Computed values

crystal & symmetry & theory & result \\
\hline
MnCuK2Cl5 & #36 & r2SCAN+U+rVV10 & electric field gradient Vzz at Cu 8.25 ×10²¹ V/m²; Cu quadrupolar asymmetry parameter ηQ 0.24; absolute value of eQV_zz/h at the copper nucleus 43.9 MHz; highest Cu NQR frequency 22.2 MHz; electric field gradient Vzz at Mn -2.35 ×10²¹ V/m²; Mn quadrupolar asymmetry parameter ηQ 0.89 \\
RuNb3 & #123 & r²SCAN & real part ε1 of the complex permittivity for 633 nm light -11; imaginary dielectric function ε2(633 nm) 45 \\
Ir4Co & #166 & r²SCAN & saturation magnetization 0.37 T; spin polarization P at the Fermi energy -18 % \\
SnMgP14 & #62 & r²SCAN & electric field gradient Vzz at Mg -1.23 ×10²¹ V/m²; Mg quadrupolar asymmetry parameter ηQ 0.61; absolute value of eQV_zz/h at the magnesium nucleus 5.94 MHz; highest Mg NQR frequency 1.67 MHz; electric field gradient Vzz at Sn -20.6 ×10²¹ V/m²; Sn quadrupolar asymmetry parameter ηQ 0.09 \\
ZnLa8Si2 & #12 & r²SCAN & electric field gradient Vzz at Zn -2.62 ×10²¹ V/m²; Zn quadrupolar asymmetry parameter ηQ 0.24; absolute value of eQV_zz/h at the zinc nucleus 7.72 MHz; highest Zn NQR frequency 2.29 MHz; electric field gradient Vzz at Si 0.95 ×10²¹ V/m²; Si quadrupolar asymmetry parameter ηQ 0.89 \\
SrCuSi & P63/mmc & r²SCAN & mean Bader charge on strontium atoms 1.39 e; mean Bader charge on copper atoms -0.58 e; mean Bader charge on silicon atoms -0.80 e \\
IrRu5Tc2 & #38 & r²SCAN & cell volume per atom 13.7 Å³/atom \\
wadeite-type SnK2Si3O9 & - & r²SCAN & mean Bader charge on potassium atoms 0.89 e; mean Bader charge on tin atoms 2.73 e; mean Bader charge on silicon atoms 3.33 e; mean Bader charge on oxygen atoms -1.61 e \\
InVSc2N & #123 & r²SCAN & optical absorption per unit volume of a small spherical particle in water between 400 and 700 nm 13 μm²/μm³; optical absorption per unit volume of a small spherical particle in water between 700 and 1350 nm 5.2 μm²/μm³ \\
MnZr3Sc3As2 & #189 & r²SCAN & DOS at EF 0.87 per eV per atom \\
AgZn2GaTe4 & I-42m & HSE06 & theoretical direct gap Eg^dir 1.74 eV; theoretical band-gap energy (incl. SOC) 1.47 eV; theoretical minimum direct band gap with spin-orbit coupling 1.47 eV \\
SrIn5Ga2 & Immm & r²SCAN & imaginary part of the interband dielectric function at 0.5 eV 85; imaginary part of the interband dielectric function at 0.75 eV 65; imaginary part of the interband dielectric function at 1 eV 58; imaginary part of the interband dielectric function at 1.25 eV 46; imaginary part of the interband dielectric function at 1.5 eV 46; imaginary part of the interband dielectric function at 2 eV 34 \\